Simulation summary

[DFT-PBEsol] ZrIrCu (space group Cmcm), (100) surface, 6.3 Å film: surface energy γ = 2.22 J m⁻²
[DFT-r2SCAN] BaPtZn3(010) slab (space group No. 36), slab thickness = 12.0 Å: surface energy γ = 0.62 J m⁻²
[optB88-vdW] TaW4Ir5 (space group P4/mmm), (110) surface, 3.9 Å film (remark: doubtful: it includes the strain energy of another functional's geometry): surface energy γ = 3.41 J m⁻²
[DFT (LDA)] VMo(001) slab (space group No. 129), slab thickness = 12.2 Å (remark: doubtful: it includes the strain energy of another functional's geometry): surface energy γ = 3.83 J m⁻²